Simulation summary

r2SCAN+rVV10 predicts that CsAlSe2 in C2/c has a mass density of 3.97 g cm⁻³, an energy above the lowest-energy combination of other phases of -99 meV atom⁻¹ and a cohesive energy of the solid of 3.87 eV atom⁻¹. r2SCAN+rVV10 predicts that LaCuAl3 in I4mm has an enthalpy of formation of -0.51 eV atom⁻¹. r2SCAN+rVV10 gives cubic RbCaCl3 a lowest optical phonon frequency of 30 cm^-1 and a width of the negative-permittivity region between 30 and 330 cm⁻¹ of 87 cm^-1. r2SCAN gives CsMoN2 in Fd-3m, no. 227 a calculated energy band gap of 0.00 eV. rev-vdW-DF2 predicts that Hg2CdBr6 in C222, no. 21 has a net spin moment of 0.00 μ_B/atom. r2SCAN+rVV10 gives Ir4PtBe7 in P4/mmm, no. 123 a net spin moment of 0.00 μ_B/atom. r2SCAN predicts that Pa3Co3Sb4 in I-43d, no. 220 has a calculated energy band gap of 0.63 eV. r2SCAN predicts that Li4PaAgSi3 in Pmm2, no. 25 has a calculated energy band gap of 0.00 eV. r2SCAN gives Mg2RuH2 in I4/mmm, no. 139 a cell volume per atom of 11.1 Å³/atom. r2SCAN+rVV10 gives CsAlSbI7 in P3m1, no. 156 a calculated energy band gap of 1.64 eV. r2SCAN predicts that Sc2TiB4H2 in R-3m, no. 166 has a calculated energy band gap of 0.00 eV. PBEsol, at 300 K with vibrations gives BaAu2Si2 in I4/mmm, no. 139 an atomic volume at 300 K with phonon contributions (PBEsol) of 20.93 Å³/atom.